Computed values

r2SCAN gives a neutral Y vacancy (site 1 of 2) in Y2Sc3AlN6 [Pm] (24-atom cell) a mean outward relaxation of the nearest neighbours around the defect of 0.114 Å and a maximum host-atom displacement of 0.198 Å. r2SCAN gives a neutral W monovacancy (site 3 of 6) in ZrTaW14 [Cmmm, orthorhombic] (32-atom cell) a mean outward relaxation of the nearest neighbours around the defect of -0.046 Å and a maximum host-atom displacement of 0.148 Å. r2SCAN gives a neutral Ni monovacancy in Sc5Ni2Bi [I4/mcm, tetragonal] (32-atom cell) a mean outward relaxation of the nearest neighbours around the defect of 0.053 Å and a maximum host-atom displacement of 0.176 Å. r2SCAN predicts that a neutral P monovacancy (site 2 of 3) in La2Rh3ZnP4 [P-4m2, tetragonal] (30-atom cell) has a mean outward relaxation of the nearest neighbours around the defect of -0.045 Å and a maximum host-atom displacement of 0.205 Å. r2SCAN gives a neutral Mo-on-Nb antisite in TiNbMo6 [P4/mmm] (32-atom cell) a mean outward relaxation of the nearest neighbours around the defect of -0.021 Å and a maximum host-atom displacement of 0.021 Å. r2SCAN predicts that a neutral Ca monovacancy in Ca2IrPt3Si4 [P-4m2, tetragonal] (30-atom cell) has a mean outward relaxation of the nearest neighbours around the defect of -0.016 Å and a maximum host-atom displacement of 0.038 Å. rev-vdW-DF2 predicts that a neutral Te monovacancy in SnPtS3Te [P3m1, trigonal] (24-atom cell) has a mean outward relaxation of the nearest neighbours around the defect of -0.202 Å and a maximum host-atom displacement of 0.378 Å. r2SCAN predicts that a neutral Co-on-Ni antisite (site 1 of 4) in Co3Ni4Al7 [Pm, monoclinic] (28-atom cell) (remark: doubtful: the cells may be in different spin or electronic states, so their differences needn't come from the stated change) has a mean outward relaxation of the nearest neighbours around the defect of -0.008 Å and a maximum host-atom displacement of 0.056 Å. r2SCAN gives a neutral F monovacancy (next to 1 Ag, 1 F and 2 Ni) in Ni2AgZnF8 [Cmmm, orthorhombic] (24-atom cell) (remark: not the ground state) a mean outward relaxation of the nearest neighbours around the defect of -0.042 Å and a maximum host-atom displacement of 0.609 Å. r2SCAN gives a neutral W vacancy (14-fold site) in Nb3W2Mo [P4mm] (24-atom cell) a mean outward relaxation of the nearest neighbours around the defect of -0.017 Å and a maximum host-atom displacement of 0.038 Å. r2SCAN predicts that a neutral Li-on-Al antisite (site 1 of 2) in montebrasite (LiHAlPO5) (36-atom cell) has a mean outward relaxation of the nearest neighbours around the defect of 0.110 Å and a maximum host-atom displacement of 0.163 Å. r2SCAN predicts that a neutral F monovacancy in Na3PoF [Pm-3m, cubic] (40-atom cell) has a mean outward relaxation of the nearest neighbours around the defect of 0.100 Å and a maximum host-atom displacement of 0.100 Å. r2SCAN+rVV10 gives a neutral Ge monovacancy (site 1 of 3) in Ge3Sb2SeTe5 [Cm, monoclinic] (33-atom cell) a mean outward relaxation of the nearest neighbours around the defect of 0.011 Å and a maximum host-atom displacement of 0.133 Å. r2SCAN predicts that a neutral Pt-on-Rh antisite in Mo2RhPt [Pmm2] (32-atom cell) has a mean outward relaxation of the nearest neighbours around the defect of 0.014 Å and a maximum host-atom displacement of 0.026 Å. r2SCAN gives a neutral Ru-on-Ni antisite in RuNi4Al5 [P4/m, tetragonal] (30-atom cell) a mean outward relaxation of the nearest neighbours around the defect of 0.018 Å and a maximum host-atom displacement of 0.049 Å. r2SCAN predicts that a neutral N monovacancy (site 1 of 3) in GaAl5N3As3 [P1, triclinic] (24-atom cell) has a mean outward relaxation of the nearest neighbours around the defect of -0.059 Å and a maximum host-atom displacement of 0.461 Å. r2SCAN gives a neutral Tc monovacancy in rubidium hexachlorotechnetate [Fm-3m, cubic] (36-atom cell) a mean outward relaxation of the nearest neighbours around the defect of 0.127 Å and a maximum host-atom displacement of 0.721 Å. PBEsol gives a neutral Ge monovacancy (site 4 of 7) in SnGe7SeTe7 [P1, triclinic] (32-atom cell) a mean outward relaxation of the nearest neighbours around the defect of 0.013 Å and a maximum host-atom displacement of 0.269 Å. r2SCAN gives a neutral Hf monovacancy in HfCuAl2 [P4/mmm, tetragonal] (32-atom cell) a mean outward relaxation of the nearest neighbours around the defect of -0.081 Å and a maximum host-atom displacement of 0.124 Å. PBEsol predicts that a neutral Mg vacancy in Mg2LaCo9 [C2/m] (36-atom cell) has a mean outward relaxation of the nearest neighbours around the defect of -0.014 Å and a maximum host-atom displacement of 0.112 Å. r2SCAN gives a neutral Ni-on-Sn antisite (6-fold site) in Ni3Sn4 [R-3m, rhombohedral] (28-atom cell) a mean outward relaxation of the nearest neighbours around the defect of -0.028 Å and a maximum host-atom displacement of 0.125 Å. r2SCAN gives a neutral Bi monovacancy in Hf3B2Bi [P6_3/mmc, hexagonal] (36-atom cell) a mean outward relaxation of the nearest neighbours around the defect of 0.008 Å and a maximum host-atom displacement of 0.030 Å. r2SCAN predicts that a neutral Se monovacancy (site 2 of 2) in Ag2NiCr2Se6 [C2/m, monoclinic] (33-atom cell) has a mean outward relaxation of the nearest neighbours around the defect of -0.500 Å and a maximum host-atom displacement of 2.680 Å. r2SCAN+D3(BJ) gives a neutral Se monovacancy (site 1 of 4) in Hf3Se4Te2 [P3m1, trigonal] (36-atom cell) a mean outward relaxation of the nearest neighbours around the defect of 0.014 Å and a maximum host-atom displacement of 0.030 Å.